Simulation summary

formula; symmetry; theory; remark; result
Sc₂YN; R3̄m; MACE-MPA-0 (machine-learned potential); without LO-TO splitting; highest phonon wavenumber at q = 0 (without LO–TO splitting) 375 cm⁻¹
Ga₂AuAgSe₄; I4̄; SCAN+rVV10; -; computed band-gap energy 0.00 eV